Simulation summary

Task: estimate the SevenNet-l3i5 (machine-learned potential) result for rhombohedral TaSi₃C₄ (space group R3m) (remark: without LO-TO splitting).
Answer: highest-frequency Γ mode without LO–TO splitting 812 cm⁻¹

Q: What does LDA give for monoclinic Sc₂InAuSe₄ (space group P2/m)?
A: The average DOS within approximately ±0.2 eV of the Fermi level is 0.147 states/eV per atom.

Task: estimate the MS2 result for tetragonal SrNbNO₂ (space group P4mm).
Answer: relative total energy (Ima2 phase taken as zero) 31.91 meV per atom

Task: estimate the LDA result for tetragonal CuAlOSe (space group P4/nmm) (at 0.5 GPa).
Answer: average DOS within approximately ±0.2 eV of the Fermi level 0.251 states/eV per atom

Task: estimate the LDA result for cubic NbWMo₂ (space group Fm3̄m) (on the lattice of NbWCr2).
Answer: average DOS within approximately ±0.2 eV of the Fermi level 0.490 states/eV per atom

Task: estimate the r²SCAN result for monoclinic NbCr₃C₂N₂ (space group C2/m).
Answer: mean Nb-site bond distance (CN = 6) 2.161 Å

Task: estimate the SevenNet-0 (machine-learned potential) result for monoclinic Cu₃Pd₃In₂SnSb (space group Pm) (+1% biaxial strain in the (001) plane).
Answer: strain-induced change in total energy 1.134 meV per atom and average in-plane normal stress (+ tensile, − compressive) 0.979 GPa

Q: What does PET-OMAD-S (machine-learned potential) give for Sn5Hg2Se3Te4 (space group Imm2)?
A: The lowest q = 0 optical phonon frequency ν_opt (minus sign if imaginary) is -25.88 cm⁻¹.